Calculated properties

1. tetragonal Co3Rh3MoTi (P4mm), neutral vacancy on the Mo sublattice (VMo), 32-atom host supercell: r2SCAN meta-GGA (remark: doubtful) net spin magnetic moment per cell 16.56 Bohr magnetons, largest on-site spin moment 1.707 Bohr magnetons
2. orthorhombic InBF4 (Pnma), neutral vacancy on the F sublattice (VF) (site 1 of 3), 24-atom host supercell: WC net spin magnetic moment per cell 1 Bohr magnetons, largest on-site spin moment 0.396 Bohr magnetons
3. rhombohedral Ti2SrBaO6 (R3m), neutral vacancy on the O sublattice (VO) (5-fold site), 40-atom host supercell: DFT (PBEsol) (remark: doubtful: the moment doesn't fit the electron count, so bands are partly filled on this k-mesh) net spin magnetic moment per cell 0.667 Bohr magnetons, largest on-site spin moment 0.070 Bohr magnetons
4. orthorhombic ReCsO4 (Fddd), W on the Re site (WRe), on 1 of 4 sublattice sites: DFT (PBEsol) net spin magnetic moment per cell 1 Bohr magnetons, largest on-site spin moment 0.197 Bohr magnetons
5. monoclinic Zn3Mg2S5 (Cm), neutral vacancy on the Zn sublattice (VZn) (site 2 of 3), 30-atom host supercell: DFT (PBEsol) (remark: doubtful: the moment doesn't fit the electron count, so bands are partly filled on this k-mesh) net spin magnetic moment per cell 0.982 Bohr magnetons, largest on-site spin moment 0.135 Bohr magnetons
6. corundum-type In2O3, Cd on the In site (CdIn), with 12.5% cadmium: mBJ net spin magnetic moment per cell 1 Bohr magnetons, largest on-site spin moment 0.208 Bohr magnetons
7. InAl2P2As (P3m1), neutral Al vacancy (next to 1 As and 3 P), 24-atom cell: DFT (PBEsol) (remark: doubtful: the moment doesn't fit the electron count, so bands are partly filled on this k-mesh) net spin magnetic moment per cell 1.184 Bohr magnetons, largest on-site spin moment 0.143 Bohr magnetons
8. trigonal GaInPAs (P3m1), neutral vacancy on the In sublattice (VIn) (next to 4 As), 36-atom host supercell: DFT (PBE) (remark: doubtful) net spin magnetic moment per cell 0.008 Bohr magnetons, largest on-site spin moment 0.001 Bohr magnetons
9. gamma-HMnO2, F on the O site (FO) (3-fold site), on 1 of 16 sublattice sites: DFT (PBEsol) (remark: doubtful: the moment doesn't fit the electron count, so bands are partly filled on this k-mesh) net spin magnetic moment per cell 0.653 Bohr magnetons, largest on-site spin moment 3.468 Bohr magnetons
10. rhombohedral Al5ScN6 (R3), S on the N site (SN) (site 4 of 4), on 1 of 12 sublattice sites: PW91 (remark: doubtful: the moment doesn't fit the electron count, so bands are partly filled on this k-mesh) net spin magnetic moment per cell 0.844 Bohr magnetons, largest on-site spin moment 0.175 Bohr magnetons
11. LiScO2 (I41/amd), neutral Sc vacancy, 32-atom cell: revPBE (remark: doubtful: the moment doesn't fit the electron count, so bands are partly filled on this k-mesh) net spin magnetic moment per cell 2.755 Bohr magnetons, largest on-site spin moment 0.414 Bohr magnetons
12. spinel CdCr2S4 (Fd-3m), Co substituting for Cr, 12.5% Co: PBE+U net spin magnetic moment per cell 23 Bohr magnetons, largest on-site spin moment 3.165 Bohr magnetons
13. trigonal AlGaInP3 (P3m1), neutral native Al interstitial (Al_i), 24-atom host supercell: SCAN (remark: doubtful) net spin magnetic moment per cell 0.221 Bohr magnetons, largest on-site spin moment 0.016 Bohr magnetons
14. GaAlN2 (P3m1), neutral Ga vacancy (site 1 of 2), 32-atom cell: DFT (PBEsol) (remark: doubtful: the moment doesn't fit the electron count, so bands are partly filled on this k-mesh) net spin magnetic moment per cell 2.686 Bohr magnetons, largest on-site spin moment 0.427 Bohr magnetons
15. orthorhombic ZrCrO3 (Pnma), N on the O site (NO) (2-fold site), with 4.17% nitrogen: DFT (PBEsol) (remark: not the ground state) net spin magnetic moment per cell 30.95 Bohr magnetons, largest on-site spin moment 2.858 Bohr magnetons
16. Cd3TeO6 (P21/c), N substituting for O (site 2 of 3), 4.17% N: DFT (PBEsol) net spin magnetic moment per cell 1 Bohr magnetons, largest on-site spin moment 0.495 Bohr magnetons
17. trigonal Ga3InTe2Se2 (P3m1), neutral antisite Ga on the Te sublattice (GaTe) (next to 3 Ga), 32-atom host supercell: DFT-LDA (remark: doubtful: the moment doesn't fit the electron count, so bands are partly filled on this k-mesh) net spin magnetic moment per cell 0.609 Bohr magnetons, largest on-site spin moment 0.084 Bohr magnetons
18. trigonal W4SeTe7 (P3m1), neutral vacancy on the W sublattice (VW) (site 4 of 4), 36-atom host supercell: r2SCAN+rVV10 (remark: doubtful) net spin magnetic moment per cell 0.262 Bohr magnetons, largest on-site spin moment 0.162 Bohr magnetons
19. rhombohedral AlGa3O6 (R3), Zn on the Ga site (ZnGa) (site 1 of 3), on 1 of 12 sublattice sites: DFT (PBE) net spin magnetic moment per cell 1 Bohr magnetons, largest on-site spin moment 0.095 Bohr magnetons
20. monoclinic NaOH (P21/m), neutral F at an interstitial site (F_i), 24-atom host supercell: PBE+D3(BJ) (remark: doubtful) net spin magnetic moment per cell 0.500 Bohr magnetons, largest on-site spin moment 0.189 Bohr magnetons
21. normal spinel Mg2TiO4 (Fd-3m), neutral Mg-on-Ti antisite, 28-atom cell: PW91 net spin magnetic moment per cell 2 Bohr magnetons, largest on-site spin moment 0.236 Bohr magnetons
22. tetragonal In2PAs (P-4m2), neutral vacancy on the As sublattice (VAs), 32-atom host supercell: DFT (PBEsol) (remark: doubtful) net spin magnetic moment per cell 0.224 Bohr magnetons, largest on-site spin moment 0.012 Bohr magnetons
23. monoclinic AlGaCu2O4 (C2/m), neutral vacancy on the Cu sublattice (VCu), 32-atom supercell at +2.4% (10-10) epitaxial strain: DFT (PBEsol) (remark: doubtful) net spin magnetic moment per cell 1 Bohr magnetons
24. Ge7Si9 (P3m1), P substituting for Si (site 4 of 9), 1 in 27: DFT (PBE) (remark: doubtful) net spin magnetic moment per cell 0.412 Bohr magnetons, largest on-site spin moment 0.023 Bohr magnetons
25. monoclinic Ge3Si3N8 (Pm), neutral vacancy on the Ge sublattice (VGe) (site 1 of 3), 28-atom host supercell: DFT-LDA (remark: doubtful: the moment doesn't fit the electron count, so bands are partly filled on this k-mesh) net spin magnetic moment per cell 3.864 Bohr magnetons, largest on-site spin moment 0.693 Bohr magnetons
26. rock-salt BaS, neutral Li at an interstitial site (Li_i), 32-atom host supercell: DFT (PBEsol) (remark: doubtful) net spin magnetic moment per cell 0.000 Bohr magnetons, largest on-site spin moment 0.000 Bohr magnetons
27. monoclinic Al2GaLi3O6 (C2/m), neutral vacancy on the Li sublattice (VLi) (site 1 of 2), 36-atom host supercell: DFT (PBE) (remark: doubtful: the moment doesn't fit the electron count, so bands are partly filled on this k-mesh) net spin magnetic moment per cell 0.822 Bohr magnetons, largest on-site spin moment 0.060 Bohr magnetons
28. B3 AlSb, neutral vacancy on the Sb sublattice (VSb), 32-atom host supercell: DFT-LDA (remark: doubtful) net spin magnetic moment per cell 0.000 Bohr magnetons, largest on-site spin moment 0.000 Bohr magnetons
29. NbScN2Br2, C on the N site (CN) (site 2 of 2) in a sheet, with 12.5% carbon: DFT (PBEsol) (remark: doubtful: the moment doesn't fit the electron count, so bands are partly filled on this k-mesh) net spin magnetic moment per cell 0.556 Bohr magnetons, largest on-site spin moment 0.137 Bohr magnetons
30. rhombohedral SrBaF2I2 (R-3m), Rb on the Ba site (RbBa), on 1 of 4 sublattice sites: WC (remark: doubtful: the moment doesn't fit the electron count, so bands are partly filled on this k-mesh) net spin magnetic moment per cell 0.555 Bohr magnetons, largest on-site spin moment 0.043 Bohr magnetons
31. orthorhombic PbF2 (Immm), Bi on the Pb site (BiPb), +1.6% biaxial strain in the (110) plane, 1/8 doping: r2SCAN meta-GGA (remark: doubtful) net spin magnetic moment per cell 0.332 Bohr magnetons, largest on-site spin moment 0.065 Bohr magnetons
32. trigonal PdNa2C2 (P-3m1), Ag on the Pd site (AgPd), on 1 of 6 sublattice sites: rSCAN (remark: doubtful) net spin magnetic moment per cell 0.000 Bohr magnetons, largest on-site spin moment 0.000 Bohr magnetons